Computed values

Compound	Space group	System	Theory	Remark	Result
Ge2Se3S(40-1)	Cm, monoclinic	outermost layer Se, subsurface S, from the bulk band edges	HSE	-	electron affinity 4.51 eV
Sr2CaMoO6	P21/c, monoclinic	molybdenum vacancy, in the growth regime where the defect forms most readily	r2SCAN with HSE06 band edges	-	formation energy with Fermi level at valence band top (charge +4) 1.29 eV; formation energy with Fermi level at valence band top (charge +3) 1.85 eV; formation energy with Fermi level at valence band top (charge +2) 3.13 eV; formation energy with Fermi level at valence band top (charge +1) 5.38 eV; formation energy with Fermi level at valence band top (charge 0) 7.19 eV; formation energy with Fermi level at valence band top (charge -1) 9.37 eV
CuAuSe4	P21/m, monoclinic	sulfur-for-selenium substitution, Wyckoff position 2e (0.65, 0.25, 0.07), at the chemical potential limit most favorable to the defect	r2SCAN with HSE06 band edges	-	formation energy with Fermi level in mid gap 0.19 eV
MgAl2O4 spinel	Fd-3m	Pr on Mg's site	r2SCAN with HSE06 band edges	further charges may be stable	emission width at 300 K (hole capture at charge 0) 0.73 eV
LiCaYBr6	P-31c	Zr on Y's site, in the growth that favours it most	r2SCAN+rVV10 with HSE06 band edges	-	formation energy with Fermi level in mid gap 0.16 eV
stranskiite (CuZn2(AsO4)2)	-	(001) face, outermost layer O, subsurface O and Zn, from the bulk band edges	r²SCAN	-	electron affinity 5.93 eV
delafossite palladium cobaltate(0001)	-	outermost layer O, subsurface Co and, on the other side, outermost layer Pd, subsurface O	r2SCAN+U	-	mean surface energy 2.59 J/m²; mean tensile surface stress averaged over directions 1.7 N/m
CuC2N3	Cmcm	Cu vacancy, in equilibrium with the phases into which the crystal would decompose	r2SCAN+rVV10 with HSE06 band edges	-	formation energy with Fermi level in mid gap 1.13 eV